Calculated properties

r2SCAN+rVV10 run on CoFeGe4 (Cmmm) finished: V/N = 16.4 Å^3/atom
r²SCAN run on ordered Cd2PdGa0.5Al0.5 (P-6m2) finished: D(E) averaged from about 0.2 eV below to about 0.2 eV above EF = 0.213 states/eV per atom
r²SCAN run on MoTa2B4 (Immm) finished: density = 11.75 g/cm^3, average nearest-neighbor distance ⟨dNN⟩ = 2.045 Å, lattice parameter along the a axis = 3.112 Å, unit cell dimension b = 3.271 Å, lattice parameter c = 13.91 Å, average Mo-site bond length (12 nearest neighbors) = 2.440 Å
BEEF-vdW run on In2ScTe2S2 (Cm) finished: D(E) averaged from about 0.2 eV below to about 0.2 eV above EF = 0.363 states/eV per atom
GGA-PBEsol run on ordered Rb1.5K0.5S (P-4m2) finished: direction-averaged hole mass mh (harmonic mean) = 2.493 m₀, G_VRH = 8.24 GPa, aggregate Young's modulus Y (VRH) = 21.48 GPa, second-order elastic constant C11 = 28.80 GPa, second-order elastic constant C12 = 14.73 GPa
LDA run on Ni5Cr (P4/mmm) finished: D(E) averaged from about 0.2 eV below to about 0.2 eV above EF = 1.608 states/eV per atom, spin polarisation in the vicinity of the Fermi level = -47.91 %, largest atomic spin magnetic moment = 0.576 μB
HSE12s run on bixbyite In2O3 (Ia-3), -1.2% biaxial strain in the (001) plane finished: theoretical bandgap = 2.97 eV [observed: unstrained In2O3 (Ia-3): band gap 2.8 eV (indirect)]
MACE-MPA-0 (machine-learned potential) run on Ag2LaMg (R-3m) finished: G_VRH = 20.30 GPa, aggregate Young's modulus Y (VRH) = 53.95 GPa, second-order elastic constant C11 = 79.76 GPa, second-order elastic constant C12 = 35.83 GPa, second-order elastic constant C13 = 44.26 GPa, second-order elastic constant C33 = 65.73 GPa
GGA-PBEsol run on VAlGaInAs4 (Pm), +1.6% uniaxial strain along [100] finished: V/N = 24.1 Å^3/atom
GGA-PBEsol run on ordered Hg0.8Mg0.2Se0.2Te0.8 (R3m) (remark: without LO-TO splitting) finished: highest phonon wavenumber at q = 0 (without LO–TO splitting) = 254 cm-1
r2SCAN+D4 run on GaInZnTe4 (I-4) finished: V/N = 31.9 Å^3/atom
MACE-MPA-0 (machine-learned potential) run on Pt3Pd (I4/mmm) finished: ΔHf = -0.02 eV per atom